DFT results

PbMnZnF$_{6}$ in #149 was studied in GGA-PBEsol, where its largest on-site spin moment equals 4.435 Bohr magnetons.

Within SG4, Sc$_{2}$Ti$_{2}$Ir$_{3}$ in #166 (remark: doubtful: it includes the strain energy of another functional's geometry) is found to have a heat of formation of -0.82 eV per atom.

Ru$_{2}$CoNiAl$_{4}$ in #99 (lattice parameters set to Ru$_{2}$PtNiAl$_{4}$ values) was studied in TM, where its DOS within ~0.2 eV of E$_{F}$ equals 0.585 states/eV per atom.

Pt3Ir2CuAl6 in Cmmm was studied in r2SCAN meta-GGA, where its computed bandgap equals 0.00 eV.

Within HSEsol, Mn3In2Si in Cmmm (remark: doubtful) is found to have an average volume per atom of 18.2 Å3/atom.

Within HSE06 hybrid DFT, AuRh$_{7}$ in #225 (uniaxial [110] strain of +2.4%) is found to have an average volume per atom of 14.1 Å3/atom.

Within HSE06 hybrid DFT, Ta$_{5}$WMn$_{4}$ in #123 (under 6 GPa pressure) is found to have an average volume per atom of 14.4 Å3/atom.

BaMgZnGa$_{2}$ in #22 was studied in r2SCAN meta-GGA, where its average volume per atom equals 23.7 Å3/atom.